DFT results

Q: What does DFT-r2SCAN give for the (010) surface of NbP2 in C2/m (4.9 Å film)?
A: The mean nearest-neighbour (NN) spacing is 2.380 Å, the film thickness measured between the outermost atomic centers is 3.326 Å and the shortest interatomic contact is 2.141 Å.

Q: What does DFT-r2SCAN give for a (001)-oriented Au2Ag3 surface in No. 12 (9.1 Å thick)?
A: The mean nearest-neighbour (NN) spacing is 2.815 Å, the film thickness measured between the outermost atomic centers is 7.933 Å and the shortest interatomic contact is 2.779 Å.

Q: What does DFT-HSE06 give for the (001) surface of Sr4CaO5 in I4/m (10.1 Å film)?
A: The mean nearest-neighbour (NN) spacing is 2.455 Å, the film thickness measured between the outermost atomic centers is 7.627 Å and the shortest interatomic contact is 2.364 Å.

Q: What does DFT-r2SCAN give for the (010) surface of Pt2B in Pnnm (13.9 Å film)?
A: The mean nearest-neighbour (NN) spacing is 2.130 Å, the film thickness measured between the outermost atomic centers is 12.86 Å and the shortest interatomic contact is 2.082 Å.

Q: What does DFT-HSE06 give for a (001)-oriented BaTeS3 surface in No. 62 (5.5 Å thick)?
A: The mean nearest-neighbour (NN) spacing is 2.514 Å, the film thickness measured between the outermost atomic centers is 4.164 Å and the shortest interatomic contact is 2.357 Å.

Q: What does DFT-r2SCAN give for a (100)-oriented YbRu2Ge2 surface in No. 139 (8.4 Å thick)?
A: The mean nearest-neighbour (NN) spacing is 2.547 Å, the film thickness measured between the outermost atomic centers is 6.521 Å and the shortest interatomic contact is 2.390 Å.

Task: estimate the DFT-r2SCAN result for a (110)-oriented MgSc2Hf surface in No. 123 (9.0 Å thick).
Answer: mean nearest-neighbour (NN) spacing 3.035 Å, film thickness measured between the outermost atomic centers 6.835 Å and shortest interatomic contact 2.947 Å

Q: What does DFT-r2SCAN give for a (10-10)-oriented Y3AgAl3Ge2 surface in No. 189 (6.0 Å thick)?
A: The mean nearest-neighbour (NN) spacing is 2.773 Å, the film thickness measured between the outermost atomic centers is 4.945 Å and the shortest interatomic contact is 2.671 Å.

Task: estimate the DFT-r2SCAN result for a (11-20)-oriented Be2Hf surface in No. 191 (7.5 Å thick).
Answer: mean nearest-neighbour (NN) spacing 2.322 Å, film thickness measured between the outermost atomic centers 5.584 Å and shortest interatomic contact 2.151 Å

Task: estimate the DFT-r2SCAN result for a (100)-oriented Nb2Co2In surface in No. 127 (14.0 Å thick).
Answer: mean nearest-neighbour (NN) spacing 2.519 Å, film thickness measured between the outermost atomic centers 12.40 Å and shortest interatomic contact 2.393 Å

Task: estimate the DFT-r2SCAN result for a (110)-oriented V4WIr5 surface in No. 123 (3.9 Å thick).
Answer: mean nearest-neighbour (NN) spacing 2.482 Å, film thickness measured between the outermost atomic centers 2.223 Å and shortest interatomic contact 2.467 Å

Task: estimate the DFT-r2SCAN result for the (001) surface of TiCoP in Pnma (10.2 Å film).
Answer: mean nearest-neighbour (NN) spacing 2.312 Å, film thickness measured between the outermost atomic centers 9.002 Å and shortest interatomic contact 2.165 Å

Q: What does DFT-r2SCAN give for a (100)-oriented YPt2GaGe surface in No. 129 (4.1 Å thick)?
A: The mean nearest-neighbour (NN) spacing is 2.539 Å, the film thickness measured between the outermost atomic centers is 3.006 Å and the shortest interatomic contact is 2.445 Å.

Task: estimate the DFT-r2SCAN result for a (110)-oriented LaSc2Al3 surface in No. 123 (12.2 Å thick).
Answer: mean nearest-neighbour (NN) spacing 2.960 Å, film thickness measured between the outermost atomic centers 10.44 Å and shortest interatomic contact 2.877 Å

Task: estimate the DFT-r2SCAN result for a (110)-oriented Ti2WCu surface in No. 123 (6.7 Å thick).
Answer: mean nearest-neighbour (NN) spacing 2.627 Å, film thickness measured between the outermost atomic centers 4.412 Å and shortest interatomic contact 2.602 Å

Task: estimate the DFT-r2SCAN result for a (100)-oriented Mo3CrC4 surface in No. 44 (5.7 Å thick).
Answer: mean nearest-neighbour (NN) spacing 2.024 Å, film thickness measured between the outermost atomic centers 4.204 Å and shortest interatomic contact 1.929 Å